anti-Ruddlesden-Popper Na$_4$OI$_2$; r²SCAN; calculated maximum gap around the Fermi energy 3.012 eV; calculated E$_{LUMO}$ − E$_{HOMO}$ 3.012 eV
M-type lutetium tantalate, $\mathrm{Te_{Ta}}$, 1 in 4; r²SCAN; net spin magnetic moment per cell 1 μ_B; highest spin moment of any atom 0.181 μ_B
YFe$_4$Si$_2$(100) slab (No. 136), 10.5 Å film; MS-B86bl; total magnetic moment per atom 0.6 μ_B/atom
Ca3NSb (P63/mmc), As substituting for Sb, 1 in 6; HSE06; calculated maximum gap around the Fermi energy 1.252 eV; calculated E$_{LUMO}$ − E$_{HOMO}$ 1.252 eV
Sc3PdAg2 (P4/mmm), neutral Pd-on-Sc antisite (14-fold site), 24-atom cell; PBEsol; near-Fermi-level density of states (DOS, window half-width ≈ 0.4 eV) 0.851 states/eV per atom
GaAlNP (No. 26); r²SCAN; cell volume per atom 15 Å^3/atom
La12Sc6CoPt11 (Amm2); r2SCAN+SOC; near-Fermi-level density of states (DOS, window half-width ≈ 0.4 eV) 0.935 states/eV per atom
Zr$_4$AuAs(101) slab (No. 124), 8.4 Å film; PBEsol; near-Fermi-level density of states (DOS, window half-width ≈ 0.2 eV) 1.051 states/eV per atom
BaPdP, (11-20) film, about 8 Å thick (on the ordered crystal's own axes), with La for the outermost Ba; HSE06; calculated bandgap 0.0 eV
Heusler TiCu$_2$Al, $\mathrm{Ga_{Ti}}$, 12.5% Ga; PBEsol; near-Fermi-level density of states (DOS, window half-width ≈ 0.4 eV) 0.420 states/eV per atom
CoNi$_3$Cu$_2$(110) slab (No. 99), 3.5 Å film; LDA; total magnetic moment per atom 0.6 μ_B/atom
ZrIrAs(11$\bar{2}$0) slab (No. 187), 10.8 Å film; PET-MAD-S 1.6 (machine-learned potential); specific surface energy 1.6 J/m²
Ti4AlSiC2 (P-6m2); mBEEF; near-Fermi-level density of states (DOS, window half-width ≈ 0.4 eV) 0.376 states/eV per atom
ZrMo2VS8 (Imm2), W substituting for Mo, 1 in 4; PBEsol+DMFT; largest long-lived d-shell local moment in the paramagnetic state 0.783 μ_B; largest instantaneous d-shell magnetic moment 1.875 μ_B
Mg$_3$Pt$_{12}$Ag (No. 123), $\mathrm{Zn_{Mg}}$ (site 1 of 2), 1 in 6; r²SCAN; near-Fermi-level density of states (DOS, window half-width ≈ 0.4 eV) 0.734 states/eV per atom
copper diphosphide (No. 14), $\mathrm{H_{i}}$[0], 24-atom cell; PBEsol; maximum host-atom displacement Δr$_{max}$ 0.325 angstrom